DFT results

crystal & space group & theory & remark & result \\
\hline
Ca₃WN₄ & #31 & DFT-r2SCAN & - & B/G ratio 2.85; compressional wave velocity 5.29 km/s; vt 2.58 km/s; vm 2.90 km/s; Debye temperature 340 K; minimum lattice contribution to the thermal conductivity 0.90 W/m-K \\
Ti₈Sb & #139 & DFT-r2SCAN & - & Ti 3d PDOS per atom integrated over occupied states 3.0; titanium 3d band centre (filled states only, Fermi level at zero) -1.20 eV; Sb 5s PDOS per atom integrated over occupied states 1.5; antimony 5s band centre (filled states only, Fermi level at zero) -10.59 eV; Sb 5p PDOS per atom integrated over occupied states 3.9; antimony 5p band centre (filled states only, Fermi level at zero) -3.99 eV \\
Lu₂S₂BrCl & #25 & DFT-HSE06 & - & calculated bandgap 3.83 eV \\
Ca₂Pt₄GeAs₃ & #115 & DFT-r2SCAN & - & CIELAB lightness 74; a* (CIELAB colour) 7; CIE b* 9; CIELAB chroma C* 11 \\
Rb₂LiLuBr₆ & #225 & r2SCAN+rVV10 & - & occupied Br 4p band center relative to the valence band maximum -1.37 eV \\
PtZn₂ & #63 & DFT-r2SCAN & - & C44 79.5 GPa; C55 86.2 GPa; C66 68.3 GPa \\
Ca₂SnIrO₆ & #14 & DFT-r2SCAN & - & me* (DOS) 12 m0; 300 K effective density of conduction-band states NC 1.1e+21 cm⁻³; separation between the lowest conduction band and the next one of the same spin 0.00 eV; hole effective mass 5.3 m0; density-of-states mass md* for holes 9.4 m0; valence band effective density of states Nv at 300 K 7.2e+20 cm⁻³ \\
Na2Er2B2TeO10 & P21/c & DFT-HSE06 & 4f levels left out & calculated Eg^dir 5.10 eV; calculated fundamental gap including spin–orbit effects 5.05 eV; calculated direct band gap with SOC 5.10 eV \\
Ra₅GeBr₅ & #12 & r2SCAN+rVV10 & - & Ge 4s PDOS per atom integrated over occupied states 1.8; germanium 4s band centre (filled states only, Fermi level at zero) -7.56 eV; Ge 4p PDOS per atom integrated over occupied states 4.4; germanium 4p band centre (filled states only, Fermi level at zero) -1.40 eV; Br 4p PDOS per atom integrated over occupied states 5.8; bromine 4p band centre (filled states only, Fermi level at zero) -5.88 eV \\
Ce₄Mn₄O₁₁ & #6 & DFT-HSE06 & - & calculated bandgap 1.83 eV \\
YbFe₆Ge₆ & #191 & DFT-r2SCAN & - & dip position in the reflection spectrum 440 nm; reflectance at the dip 46 % \\
Na3PrTm2S6 & C2/m & DFT-r2SCAN & - & energy offset between the first and second valence bands 0.00 eV \\
La₆N₃SeS₂ & #12 & DFT-r2SCAN & - & σ_abs/V for a small spherical nanoparticle in water at λ = 400–700 nm 7.9 μm²/μm³; σ_abs/V for a small spherical nanoparticle in water at λ = 700–1350 nm 27 μm²/μm³ \\
KLiSr₂Cl₆ & #146 & r2SCAN+rVV10 & - & K 3p PDOS per atom integrated over occupied states 6.0; occupied K 3p band center relative to the valence band maximum -10.75 eV; Cl 3p PDOS per atom integrated over occupied states 5.8; occupied Cl 3p band center relative to the valence band maximum -0.75 eV \\
Y₂Rh₃GaSi₄ & #115 & DFT-r2SCAN & - & imaginary part of the dielectric constant due to interband transitions at 0.5 eV 65; imaginary part of the dielectric constant due to interband transitions at 0.75 eV 41; imaginary part of the dielectric constant due to interband transitions at 1 eV 29; imaginary part of the dielectric constant due to interband transitions at 1.25 eV 23; imaginary part of the dielectric constant due to interband transitions at 1.5 eV 17; imaginary part of the dielectric constant due to interband transitions at 2 eV 12 \\
Zn₂SnGeN₄ & #31 & r2SCAN shifted to the HSE06 gap & - & a-axis refractive index at 589 nm 2.61; b-axis refractive index at 589 nm 2.59; nc(589 nm) 2.63 \\
NbRhZn & #189 & DFT-r2SCAN & - & interband ε2 averaged over 800–2500 nm 38 \\
CaIrIn₂ & #63 & DFT-r2SCAN & metallic, and in good metals electrons carry most of the heat & B/G ratio 2.74; compressional wave velocity 3.64 km/s; vt 1.81 km/s; vm 2.03 km/s; Debye temperature 214 K; minimum lattice contribution to the thermal conductivity 0.51 W/m-K \\
Ag4SnSb & P4mm & DFT-r2SCAN & - & dip position in the reflection spectrum 610 nm; reflectance at the dip 55 % \\
RbCuScSe₃ & #11 & r2SCAN+rVV10 & - & ħω_p 1.91 eV; rms Fermi velocity ⟨v_F²⟩^(1/2) 2.82 ×10⁵ m/s; interconnect figure of merit ρλ 42.8 ×10⁻¹⁶ Ω m²; min. plasma freq. 0.23 eV; largest principal value of ωp 2.71 eV; ρλ product along the best axis 22.0 ×10⁻¹⁶ Ω m² \\
SrCa₅Zn₄ & #123 & DFT-r2SCAN & - & Bader partial charge averaged over Ca sites 1.21 e; Bader partial charge averaged over Zn sites -1.49 e \\
ScNiZn₃ & #221 & DFT-r2SCAN & - & N_3d(EF) of Sc in states/(eV·Sc atom) 1.26; N_3d(EF) of Ni in states/(eV·Ni atom) 0.44; N_3d(EF) of Zn in states/(eV·Zn atom) 0.014 \\
La₂Rh₂Ir₅ & #166 & DFT-r2SCAN & - & Ir 5d PDOS per atom integrated over occupied states 7.9; iridium 5d band centre (filled states only, Fermi level at zero) -2.89 eV \\
Sr₂ZnSbO₆ & #87 & DFT-r2SCAN & - & Bader partial charge averaged over Sr sites 1.64 e; Bader partial charge averaged over Zn sites 1.48 e; Bader partial charge averaged over Sb sites 3.03 e; Bader partial charge averaged over O sites -1.30 e \\